| Crystal | Symmetry | Method | Result |
|---|---|---|---|
| rhombohedral C2PCl9 | R-3m | r2SCAN+rVV10 | density of states effective mass for electrons 2.7 m0; CB effective density of states at room temperature 1.1e+20 cm⁻³; E_CB2 − E_CB1 0.02 eV; effective mass (holes) 5.2 m0; hole DOS mass mdh 10 m0; effective density of states for holes at room temperature 8.3e+20 cm⁻³ |
| triclinic V4O7F5 | P1 | r2SCAN+U | density of states effective mass for electrons 6.1 m0; CB effective density of states at room temperature 3.8e+20 cm⁻³; ΔE to next CB (same spin) 0.06 eV; hole DOS mass mdh 30 m0; effective density of states for holes at room temperature 4.2e+21 cm⁻³; ΔE to next VB (same spin) 1.15 eV |
| orthorhombic copper scandium indium sulfide (CuSc2InS4) | Cmcm | DFT-r2SCAN | density of states effective mass for electrons 0.81 m0; CB effective density of states at room temperature 1.8e+19 cm⁻³; E_CB2 − E_CB1 0.08 eV; effective mass (holes) 0.51 m0; hole DOS mass mdh 0.54 m0; effective density of states for holes at room temperature 9.9e+18 cm⁻³ |
| rhombohedral sodium holmium selenide (NaHoSe2) | R-3m | r2SCAN+rVV10 | density of states effective mass for electrons 1.3 m0; CB effective density of states at room temperature 3.7e+19 cm⁻³; E_CB2 − E_CB1 2.45 eV; effective mass (holes) 0.73 m0; hole DOS mass mdh 1.4 m0; effective density of states for holes at room temperature 4.3e+19 cm⁻³ |
| tetragonal lanthanum silver cadmium fluoride (LaAgCdF6) | P42nm | DFT-r2SCAN | density of states effective mass for electrons 0.58 m0; CB effective density of states at room temperature 1.1e+19 cm⁻³; E_CB2 − E_CB1 1.05 eV; effective mass (holes) 8.2 m0; hole DOS mass mdh 25 m0; effective density of states for holes at room temperature 3.1e+21 cm⁻³ |
| monoclinic Ca2MnO7P | Cm | r2SCAN+U | density of states effective mass for electrons 4.0 m0; CB effective density of states at room temperature 2e+20 cm⁻³; ΔE to next CB (same spin) 0.42 eV; effective mass (holes) 33 m0; hole DOS mass mdh 20 m0; effective density of states for holes at room temperature 2.2e+21 cm⁻³ |
| BiCuTe2 | Pnma | r2SCAN+rVV10 | density of states effective mass for electrons 0.90 m0; CB effective density of states at room temperature 2.1e+19 cm⁻³; E_CB2 − E_CB1 0.00 eV; effective mass (holes) 0.92 m0; hole DOS mass mdh 1.8 m0; effective density of states for holes at room temperature 5.9e+19 cm⁻³ |
| orthorhombic magnesium manganese chromium oxide (Mg14MnCrO16) | Pmmm | r2SCAN+U | density of states effective mass for electrons 0.69 m0; CB effective density of states at room temperature 1.4e+19 cm⁻³; ΔE to next CB (same spin) 0.03 eV; effective mass (holes) 12 m0; hole DOS mass mdh 10 m0; effective density of states for holes at room temperature 8.5e+20 cm⁻³ |
| trigonal thallium bismuth tin oxide (Tl2Bi2SnO6) | P-3 | r2SCAN+rVV10 | density of states effective mass for electrons 0.81 m0; CB effective density of states at room temperature 1.8e+19 cm⁻³; E_CB2 − E_CB1 1.74 eV; effective mass (holes) 0.90 m0; hole DOS mass mdh 0.94 m0; effective density of states for holes at room temperature 2.3e+19 cm⁻³ |
| rhombohedral Fr2HBr | R-3m | r2SCAN+rVV10 | density of states effective mass for electrons 0.45 m0; CB effective density of states at room temperature 7.6e+18 cm⁻³; E_CB2 − E_CB1 1.53 eV; effective mass (holes) 4.9 m0; hole DOS mass mdh 12 m0; effective density of states for holes at room temperature 1e+21 cm⁻³ |
| cubic potassium holmium plutonium oxide (K2HoPuO6) | Fm-3m | DFT-r2SCAN | density of states effective mass for electrons 20 m0; CB effective density of states at room temperature 2.3e+21 cm⁻³; ΔE to next CB (same spin) 0.00 eV; effective mass (holes) 5.3 m0; hole DOS mass mdh 27 m0; effective density of states for holes at room temperature 3.6e+21 cm⁻³ |
| trigonal PdPmSbO6 | P-31c | DFT-r2SCAN | density of states effective mass for electrons 8.4 m0; CB effective density of states at room temperature 6.1e+20 cm⁻³; E_CB2 − E_CB1 0.01 eV; effective mass (holes) 4.9 m0; hole DOS mass mdh 15 m0; effective density of states for holes at room temperature 1.4e+21 cm⁻³ |
| monoclinic cesium zinc chloride (CsZn5Cl11) | C2/m | r2SCAN+rVV10 | density of states effective mass for electrons 0.43 m0; CB effective density of states at room temperature 7.1e+18 cm⁻³; E_CB2 − E_CB1 0.81 eV; effective mass (holes) 2.0 m0; hole DOS mass mdh 3.6 m0; effective density of states for holes at room temperature 1.7e+20 cm⁻³ |
| K2Fe(SeO4)2·2H2O | P-1 | r2SCAN+U | density of states effective mass for electrons 0.59 m0; CB effective density of states at room temperature 1.1e+19 cm⁻³; ΔE to next CB (same spin) 1.04 eV; hole DOS mass mdh 26 m0; effective density of states for holes at room temperature 3.3e+21 cm⁻³; ΔE to next VB (same spin) 1.29 eV |
| tetragonal barium magnesium phosphide (BaMg2P2) | I4/mmm | DFT-r2SCAN | density of states effective mass for electrons 0.34 m0; CB effective density of states at room temperature 4.9e+18 cm⁻³; E_CB2 − E_CB1 0.10 eV; effective mass (holes) 0.60 m0; hole DOS mass mdh 1.6 m0; effective density of states for holes at room temperature 5.2e+19 cm⁻³ |
| C6H6BFO2 | P21/c | r2SCAN+rVV10 | density of states effective mass for electrons 8.6 m0; CB effective density of states at room temperature 6.3e+20 cm⁻³; E_CB2 − E_CB1 0.00 eV; effective mass (holes) 4.5 m0; hole DOS mass mdh 9.2 m0; effective density of states for holes at room temperature 7e+20 cm⁻³ |
| trigonal barium tantalum vanadium oxide (Ba3Ta2VO9) | P-3m1 | r2SCAN+U | density of states effective mass for electrons 2.1 m0; CB effective density of states at room temperature 7.8e+19 cm⁻³; ΔE to next CB (same spin) 0.10 eV; effective mass (holes) 2.7 m0; hole DOS mass mdh 5.8 m0; effective density of states for holes at room temperature 3.5e+20 cm⁻³ |
| triclinic strontium calcium copper fluoride (SrCa2CuF8) | P-1 | DFT-r2SCAN | density of states effective mass for electrons 14 m0; CB effective density of states at room temperature 1.3e+21 cm⁻³; ΔE to next CB (same spin) 3.47 eV; separation between Ec↑ and Ec↓ 3.39 eV; effective mass (holes) 16 m0; hole DOS mass mdh 9.0 m0 |
| triclinic C7H11NOS | P-1 | r2SCAN+rVV10 | density of states effective mass for electrons 3.7 m0; CB effective density of states at room temperature 1.8e+20 cm⁻³; E_CB2 − E_CB1 0.37 eV; effective mass (holes) 6.3 m0; hole DOS mass mdh 7.6 m0; effective density of states for holes at room temperature 5.3e+20 cm⁻³ |
| Na2IrF6 | P42/mnm | DFT-r2SCAN | density of states effective mass for electrons 13 m0; CB effective density of states at room temperature 1.1e+21 cm⁻³; ΔE to next CB (same spin) 0.00 eV; separation between Ec↑ and Ec↓ 2.68 eV; effective mass (holes) 13 m0; hole DOS mass mdh 9.7 m0 |
| rhombohedral RbCdN3O6 | R3 | DFT-r2SCAN | density of states effective mass for electrons 29 m0; CB effective density of states at room temperature 3.9e+21 cm⁻³; E_CB2 − E_CB1 0.01 eV; effective mass (holes) 1.8 m0; hole DOS mass mdh 7.9 m0; effective density of states for holes at room temperature 5.6e+20 cm⁻³ |
| orthorhombic La3AsO7 | Cmcm | DFT-r2SCAN | density of states effective mass for electrons 0.78 m0; CB effective density of states at room temperature 1.7e+19 cm⁻³; E_CB2 − E_CB1 1.34 eV; effective mass (holes) 6.5 m0; hole DOS mass mdh 8.9 m0; effective density of states for holes at room temperature 6.6e+20 cm⁻³ |
| C3H6O2 | Pnma | r2SCAN+rVV10 | density of states effective mass for electrons 6.4 m0; CB effective density of states at room temperature 4e+20 cm⁻³; E_CB2 − E_CB1 0.00 eV; effective mass (holes) 5.2 m0; hole DOS mass mdh 12 m0; effective density of states for holes at room temperature 1.1e+21 cm⁻³ |
| monoclinic KB21H18 | C2 | DFT-r2SCAN | density of states effective mass for electrons 8.8 m0; CB effective density of states at room temperature 6.5e+20 cm⁻³; E_CB2 − E_CB1 0.01 eV; effective mass (holes) 20 m0; hole DOS mass mdh 16 m0; effective density of states for holes at room temperature 1.6e+21 cm⁻³ |